Simulation summary

We ran DFT-LDA on the Sr3Sn2O7 member of the Ruddlesden-Popper homologous series (fully relaxed, space group Cmc2_1, axes of the ideal Ruddlesden-Popper cell with a ≤ b) (remark: the same calculation in r2SCAN+rVV10 missed its lab check) and found that its soft-mode frequency along a is 144 cm-1, its soft-mode frequency along b is 144 cm-1, its soft-mode frequency along c is 159 cm-1, its soft-mode share of the ionic permittivity along a is 0.18, its soft-mode share of the ionic permittivity along b is 0.18 and its soft-mode share of the ionic permittivity along c is 0.14.
We ran DFT (PBEsol) on perovskite-type KNbO3 (epitaxial (001) film, -2% in-plane biaxial strain, P4mm symmetry, axes apc ≤ bpc) (remark: the same calculation in r2SCAN+rVV10 missed its lab check; the cell is polar, so this may be a frozen ferroelectric's response; r2SCAN+rVV10 missed a lab check of how strain shifts anatase's soft mode) and found that its soft-mode frequency along a is 81 cm-1, its soft-mode frequency along b is 80 cm-1, its soft-mode frequency along c is 179 cm-1, its soft-mode share of the ionic permittivity along a is 0.97, its soft-mode share of the ionic permittivity along b is 0.97 and its soft-mode share of the ionic permittivity along c is 0.14.
When perovskite SrTiO3 with 1 W for Ti and 1 Sr vacancy in 4 formula units (lowest arrangement found, stress-free, space group P1, pseudocubic axes a ≤ b ≤ c) is calculated with DFT (PBEsol) (remark: the same calculation in r2SCAN+rVV10 missed its lab check; the cell is polar, so this may be a frozen ferroelectric's response; omits the quantum motion that keeps real SrTiO3 non-polar), the soft-mode frequency along a is 83 cm-1, the soft-mode frequency along b is 116 cm-1, the soft-mode frequency along c is 126 cm-1, the soft-mode share of the ionic permittivity along a is 0.13, the soft-mode share of the ionic permittivity along b is 0.12 and the soft-mode share of the ionic permittivity along c is 0.29.
When perovskite-type SrTiO3 in which barium replaces 1 of the strontium atoms in 4 formula units (film orientation: (110), biaxial strain: 0%, SG: Pm, axes: pseudocubic, a ≤ b) is calculated with DFT-LDA (remark: the same calculation in r2SCAN+rVV10 missed its lab check; for one orientation of the dopants; the cell is polar, so this may be a frozen ferroelectric's response; its symmetry isn't settled; r2SCAN+rVV10 missed a lab check of how strain shifts anatase's soft mode; omits the quantum motion that keeps real SrTiO3 non-polar), the soft-mode frequency along a is 65 cm-1, the soft-mode frequency along b is 65 cm-1, the soft-mode frequency along c is 65 cm-1, the soft-mode share of the ionic permittivity along a is 0.11, the soft-mode share of the ionic permittivity along b is 0.11 and the soft-mode share of the ionic permittivity along c is 0.87.